Computed values

Within PET-OMAD-S (machine-learned potential), MoTi (No. 221) (with the lattice vectors of NbTi) is found to have a longitudinal speed of sound in a polycrystal of 4.342 km/s, a transverse speed of sound in a polycrystal of 1.306 km/s and an elastic Debye temperature of 173.2 K.
Within CHGNet 0.3.0 (machine-learned potential), NaLaAlTaO6 (No. 216) is found to have a longitudinal speed of sound in a polycrystal of 6.482 km/s, a transverse speed of sound in a polycrystal of 3.434 km/s and an elastic Debye temperature of 502.4 K.
Measurements on unstrained PbS (Fm-3m) find a Debye temperature of 227 K (200 K, calorimetric). Measurements on unstrained PbS (NaCl type, Fm-3m) find a longitudinal speed of sound of 3460 m/s and a transverse speed of sound of 1910 m/s. PbS (Fm-3m) (on the lattice of PbSe) was studied in PET-OMat-S (machine-learned potential), where its longitudinal speed of sound in a polycrystal equals 2.971 km/s, its transverse speed of sound in a polycrystal equals 1.828 km/s and its elastic Debye temperature equals 193.2 K.
half-Heusler ScNiSb was studied in PET-OMAD-S (machine-learned potential), where its longitudinal speed of sound in a polycrystal equals 5.311 km/s, its transverse speed of sound in a polycrystal equals 3.039 km/s and its elastic Debye temperature equals 381.3 K.
Experimentally, SiC (P63mc) has a longitudinal speed of sound of 13.5 km/s (4H) and a Debye temperature of 1300 K (4H, 300 K). Experimentally, SiC (phase not stated) has a transverse speed of sound of 7.6 km/s (macroscopically isotropic). 4H-silicon carbide (P63mc starting geometry (form 1)) was studied in vdW-DF-cx, where its longitudinal speed of sound in a polycrystal equals 12.20 km/s, its transverse speed of sound in a polycrystal equals 7.724 km/s and its elastic Debye temperature equals 1153 K.
Within PET-OMAD-S (machine-learned potential), Cu3Au-type NbIr3 (7.5 GPa) is found to have a longitudinal speed of sound in a polycrystal of 5.616 km/s, a transverse speed of sound in a polycrystal of 3.271 km/s and an elastic Debye temperature of 445.2 K.
L12 Pt3Fe (Pm-3m) was studied in SevenNet-0 (machine-learned potential) (remark: not the ground state), where its longitudinal speed of sound in a polycrystal equals 4.305 km/s, its transverse speed of sound in a polycrystal equals 1.757 km/s and its elastic Debye temperature equals 242.2 K.
Within GGA-PBEsol, CuAu-ordered InGaSb2 (P-4m2) (remark: doubtful: the run may have ended in a false, metastable or unconverged electronic or spin state) is found to have a longitudinal speed of sound in a polycrystal of 3.693 km/s, a transverse speed of sound in a polycrystal of 2.003 km/s and an elastic Debye temperature of 210.5 K.